Calculated properties

compound & symmetry & system & theory & result \\
\hline
MgCd$_{2}$Hg$_{2}$Te$_{5}$ & Cm, monoclinic & - & DFT (PBEsol) & hole effective mass (harmonic mean over directions) 0.097 mₑ \\
Ti4C2AsSe & P-6m2 & - & PET-MAD-S 1.6 (machine-learned potential) & mean atomic volume 13.4 Å³ per atom \\
HfMo$_{6}$P$_{4}$ & P$\bar{6}$m2, hexagonal & under 6 GPa pressure & SG4 & electronic density of states near the Fermi level (within about 0.4 eV) 0.652 states/eV per atom \\
Ga$_{2}$Al$_{4}$P$_{5}$As & Cm, monoclinic & (001)-plane biaxial strain: +1% & DFT (PBEsol) & hole effective mass (harmonic mean over directions) 0.286 mₑ; E$_{strained}$ − E$_{unstrained}$ 1.886 meV atom⁻¹; ⟨σ$_{∥}$⟩ (tension positive) 1.475 GPa \\
RuZrN$_{2}$ & C2/m, monoclinic & - & DFT (LDA) & mean atomic volume 10.3 Å³ per atom \\
Mg$_{2}$HfAu$_{2}$Ga$_{2}$ & R$\bar{3}$m, rhombohedral & - & DFT (r2SCAN) & mean atomic volume 18.5 Å³ per atom \\
MoBr$_{4}$ & C2/m, monoclinic & - & r2SCAN+rVV10 & a 12.19 Å; b-axis lattice constant 6.929 Å; length of lattice vector c 8.613 Å; density ρ 5.080 g/cm3; ⟨d$_{NN}$⟩ 2.506 Å; β (conventional cell) 131.7 ° \\
Ti$_{5}$Cr$_{3}$ & P4/mmm, tetragonal & - & PET-OMat-S (machine-learned potential) & G$_{Hill}$ 21.68 GPa; E$_{Hill}$ 61.10 GPa; stiffness matrix element C11 178.2 GPa; stiffness matrix element C12 86.43 GPa; stiffness matrix element C13 84.73 GPa; stiffness matrix element C33 145.2 GPa \\